First-principles data

r²SCAN run on tetragonal MgIr3 (space group I4/mmm) finished: lattice constant a = 3.860 Å, lattice constant c = 7.728 Å
r²SCAN run on monoclinic ordered W0.75Mo0.25O2 (space group Cm), neutral missing W atom (site 1 of 3), periodic cell with 36 atoms finished: mean outward shift of the defect site's first shell of neighbours = 0.083 Å, largest shift of a host atom = 0.358 Å
PBEsol run on (110)-oriented orthorhombic Cs2PdS2 surface (space group Cmc21), t_film = 10.6 Å finished: ionization potential = 2.26 eV
HSE06 run on monoclinic Pd7InSb2As2 (space group C2/m), neutral As-on-Pd antisite (12-fold site), periodic cell with 48 atoms finished: density of states within about 0.4 eV of the Fermi level = 0.270 states/eV per atom
optPBE-vdW run on tetragonal Sr2Zn3Ga4Si (space group P-4m2) finished: density of states within about 0.4 eV of the Fermi level = 0.325 states/eV per atom
r²SCAN run on monoclinic NaCuMnSe2 (space group Cm), neutral interstitial Se, periodic cell with 30 atoms finished: net spin moment of the cell = 0.002 μB, largest spin moment on one atom = 4.141 μB
HISS run on Ni5ZnP (space group P4/mmm), C substituting for P, 1 in 4 finished: density of states within about 0.4 eV of the Fermi level = 0.495 states/eV per atom
r²SCAN run on NbRhAs (space group Pnma) finished: density = 9.728 g/cm³, mean distance to the nearest neighbour = 2.496 Å, lattice constant a = 6.456 Å, lattice constant b = 3.888 Å, lattice constant c = 7.364 Å, mean distance from As to its 9 nearest neighbours = 2.618 Å
r²SCAN run on (010)-oriented orthorhombic TiVO4 surface (space group Pmc21), t_film = 8.7 Å finished: largest spin moment on one atom = 0.786 μB
PET-OMat-S (machine-learned potential) run on Pt9CuSn2 (space group P4/mmm), Ir substituting for Pt (site 4 of 4), 1 in 18 finished: substitution energy = 0.64 eV
HSE06+D3(BJ) run on monoclinic LiZnCl3 (space group C2/m), neutral missing Zn atom, periodic cell with 30 atoms finished: computed widest gap near the Fermi level = 3.433 eV, computed gap between filled and empty levels = 2.186 eV, net spin moment of the cell = 2 μB, largest spin moment on one atom = 0.864 μB
HSE06 run on (010)-oriented monoclinic MgPb3S3Se surface (space group Cm), t_film = 4.1 Å finished: computed smallest direct gap = 2.919 eV
rev-vdW-DF2 run on triclinic Bi3Sb3Se4S2Te3 (space group P1) finished: hole mass (harmonic mean over directions) = 0.247 m_e, energy of mixing from Bi6Se4S2Te3 and Sb6Se4S2Te3 in the P-1 structure = -1.357 meV/atom
r²SCAN+rVV10 run on (101)-oriented tetragonal Zr4NiBi2 surface (space group I4/mcm), t_film = 11.5 Å (remark: doubtful: it includes the strain energy of another functional's geometry) finished: surface energy = 1.63 J/m2
r²SCAN+rVV10 run on Nb7Mo5 (space group Cmmm) finished: density of states within about 0.4 eV of the Fermi level = 0.805 states/eV per atom
PBEsol run on rhombohedral La6IrCo (space group R-3) finished: volume = 32.3 Å³/atom